| compound | symmetry | case | method | remark | overall ΔE per removed atom [eV] |
|---|---|---|---|---|---|
| PbF2 bulk phase | Fm-3m | etch reaction PbF2(s) + H(Me2amd)(g) → PbF(Me2amd)(g) + HF(g) (Me2amd = N,N'-dimethylacetamidinate) | RPBE//r2SCAN+rVV10 | only r2SCAN+rVV10 has a lab check's verdict | 1.70 |
| m-HfO2(-111) fluorinated to 18.3 F per nm² | - | reaction Hf* + 4 F* + 2 Hacac(g) → Hf vacancy + HfF2(acac)2(g) + 2 HF(g) at a top Hf atom (originally bonded to 6 F; already out on the surface, 6.3 Å from its lattice site), for a reconstructed variant of the surface, lateral cell area 1.31 nm² | rev-vdW-DF2//r2SCAN+rVV10 | r2SCAN+rVV10 missed its lab check on which materials etch; the surface has many rebuilt forms, and lower ones may exist; the surface is metastable, as it has a lower form | 1.67 |
| α-AlF3(01-12), six-coordinated site | - | reaction Al* + 3 F* + CF3COOH(g) → Al vacancy + AlF2(CF3COO)(g) + HF(g) at a top Al atom (originally bonded to 6 F), lateral cell area of 1.92 nm² | RPBE//r2SCAN+rVV10 | r2SCAN+rVV10 missed its lab check on which materials etch | 3.24 |
| β-ZrF4(100) with one added ZrF4 unit | - | reaction Zr* + 4 F* + 3 Htfac(g) → ZrF(tfac)3(g) + 3 HF(g) (tfac = trifluoroacetylacetonate) at the added Zr atom (originally bonded to 6 F), lateral cell area of 1.54 nm² | ωB97M-V//r2SCAN+rVV10 | r2SCAN+rVV10 missed its lab check on which materials etch | 1.48 |